PBEsol predicts that ScVF6 (Fm-3m) has a density of states within about 0.4 eV of the Fermi energy of 0.487 states/eV per atom, a spin polarization P close to the Fermi level of 100 %, a G_VRH of 46.36 GPa, an aggregate Young's modulus Y (VRH) of 121.3 GPa, a highest Γ-point phonon frequency of the simulation cell of 641.1 cm^-1 and a maximum local spin moment of 1.587 Bohr magnetons. r2SCAN gives Rh3Cu2In (P4/mmm) a net magnetization of 0.3 μB/atom. r2SCAN gives orthorhombic W2N (Pmmn, no. 59) a ΔHf of -0.2 eV/atom. Experiment gives W2N (Fm-3m) a formation enthalpy of -17 kcal/mol (298 K). r2SCAN gives Heusler ZrPd2Al ((001) biaxial strain, ε∥ = +3%, ε⊥ = 0) a mean nearest-neighbor separation of 2.837 angstrom, a minimum first-shell distance around Pd of 2.837 angstrom and a maximum first-shell Pd–neighbour separation r_max of 2.837 angstrom. r2SCAN gives tetragonal B7N4P3 (I-4m2, no. 119) (remark: doubtful) an orientationally averaged effective hole mass (harmonic average) of 0.340 m₀. PBEsol predicts that monoclinic HfO2 (C2/m, no. 12) (remark: doubtful: two programs disagree under PBEsol) has an incompressibility of 185 GPa. Experiment gives HfO2 (PbCl2 type, Pnma) a bulk modulus of 340 GPa. rMS-RPBEl predicts that monoclinic Fe2Sb2O7 (C2/m, no. 12) (remark: not the ground state; doubtful: it includes the strain energy of another functional's geometry) has a ΔHf of -1.0 eV/atom. LDA gives monoclinic ScGaAl2N4 (Cm, no. 8) a me* of 0.30 m₀. PET-OMAD-S (machine-learned potential) predicts that triclinic Mg5ZnS2Se2Te2 (P1, no. 1) has a ΔHf of -1.0 eV/atom. GAM gives trigonal MgSc2GeO6 (P-3m1, no. 164) ((0001) biaxial strain, ε∥ = +1.6%, ε⊥ = 0) a computed energy gap of 0.0 eV. r2SCAN predicts that monoclinic Rb6Cl2I3Br (C2, no. 5) has a mean nearest-neighbour (NN) distance of bromine for a coordination number of 6 of 3.505 angstrom and a mean nearest-neighbour (NN) distance of iodine for a coordination number of 6 of 3.630 angstrom. MS-PBEl gives C54 TiGe2 (Fddd, no. 70) (+2% biaxial strain parallel to (100)) a density of states within about 0.2 eV of the Fermi energy of 0.382 states/eV per atom, an E_strain of 11.28 meV/atom and a mean in-plane stress (negative in compression) of 5.241 GPa. PBEsol predicts that CuAu-I ordered InGaAs2 (+3% axial strain along [001] at fixed cross-section) (remark: without LO-TO splitting) has a highest Γ-point phonon frequency of 230 cm^-1. r2SCAN gives Ga4AlAs3N2 (C2) (at 8 GPa) an atomic volume of 16 Å³ per atom. HSE06+D3(BJ) predicts that ZrSn2S6 (R-3) has an atomic volume of 22 Å³ per atom. optB88-vdW predicts that rhombohedral LuBiO3 (R-3, no. 148) (2 GPa) has a computed Eg (direct) of 2.048 eV. SG4 predicts that monoclinic La2AuCu (Pm, no. 6) has an atomic volume of 25 Å³ per atom. N12-SX gives trigonal SrMoF6 (P312, no. 149) (-0.8% biaxial strain parallel to (11-20)) a net magnetization of 0.2 μB/atom. r2SCAN predicts that CaNi4O8 (R-3m) (-1.5% uniaxial strain along [0001]) has a maximum local spin moment of 1.687 Bohr magnetons, an E_strain of 1.039 meV/atom and a uniaxial tensile stress (negative in compression) of -1.862 GPa. PET-OMAD-S (machine-learned potential) gives rhombohedral Cd2Hg2ZnS5 (R3m, no. 160) a G_VRH of 17.41 GPa, an aggregate Young's modulus Y (VRH) of 47.71 GPa, a single-crystal elastic constant C11 of 87.34 GPa, a single-crystal elastic constant C12 of 47.46 GPa, a single-crystal elastic constant C13 of 44.65 GPa and a single-crystal elastic constant C33 of 104.9 GPa. WC gives monoclinic Sc2MoAl2Ga (C2/m, no. 12) a density of states within about 0.2 eV of the Fermi energy of 0.778 states/eV per atom. PBEsol gives orthorhombic FeTaO4 (F222, no. 22) a highest Γ-point phonon frequency of the simulation cell of 930.0 cm^-1 and a maximum local spin moment of 3.622 Bohr magnetons. In the lab, FeTaO4 (P42/mnm) shows an ordered moment of 2.96 μB (for Fe, 77 K). PBEsol gives monoclinic Ba2CaC3N6 (C2/m, no. 12) a mean nearest-neighbour (NN) distance of calcium for a coordination number of 6 of 2.468 angstrom and a mean nearest-neighbour (NN) distance of barium for a coordination number of 6 of 2.769 angstrom. GFN1-xTB (tight binding) gives PtS (P42/mmc) (+1.5% shear strain between [110] and [001]) (remark: doubtful: it relaxed to a cell whose proportions differ from the given one's by over 8%) an E_strain of 0.232 meV/atom and a τ_shear of 0.260 GPa.